First-principles data

* tetragonal ZrCuSiP [P4/nmm]: DFT-PBEsol electronic DOS in a window of about ±0.4 eV centered on the Fermi energy 0.189 states/eV per atom
* RuCuAl2 [P4/mmm], Cd substituting for Al, 1 in 16: rSCAN electronic DOS in a window of about ±0.4 eV centered on the Fermi energy 0.363 states/eV per atom
* C14 ScRu2, neutral ruthenium-site vacancy (site 1 of 2), 36-atom cell: DFT-r2SCAN electronic DOS in a window of about ±0.4 eV centered on the Fermi energy 0.967 states/eV per atom
* W4Ge3Si5 [Amm2]: optB88-vdW electronic DOS in a window of about ±0.4 eV centered on the Fermi energy 0.188 states/eV per atom
* trigonal Rh3Si2 [P-3m1], neutral rhodium-site vacancy (11-fold site), under -1% of biaxial strain in the (0001) plane, 30-atom cell: rev-vdW-DF2 electronic DOS in a window of about ±0.4 eV centered on the Fermi energy 0.280 states/eV per atom
* orthorhombic La3Sc [Imm2]: DFT-r2SCAN electronic DOS in a window of about ±0.4 eV centered on the Fermi energy 1.592 states/eV per atom
* AuAg9In2 [P4/mmm], Pt substituting for Ag (site 3 of 4), 11.1% Pt: WC electronic DOS in a window of about ±0.4 eV centered on the Fermi energy 0.318 states/eV per atom
* triclinic Re2Ru3Pd3 [P-1]: DFT-PBE electronic DOS in a window of about ±0.4 eV centered on the Fermi energy 1.077 states/eV per atom
* tetragonal NaZnSb [P4/nmm]: r²SCAN+D4 electronic DOS in a window of about ±0.4 eV centered on the Fermi energy 0.103 states/eV per atom
* A15 Mo3Ir, nickel dopant on an iridium site, 1 in 8: DFT-PBEsol electronic DOS in a window of about ±0.4 eV centered on the Fermi energy 1.060 states/eV per atom
* monoclinic CaTi2S4 [P2/m], lead dopant on a titanium site (site 2 of 2), 25% Pb: DFT-PBEsol electronic DOS in a window of about ±0.4 eV centered on the Fermi energy 0.417 states/eV per atom
* trigonal SnSi3C2Ge2 [P3m1], neutral germanium-site vacancy (site 1 of 2), 32-atom cell: DFT-PBE (remark: doubtful) electronic DOS in a window of about ±0.4 eV centered on the Fermi energy 0.177 states/eV per atom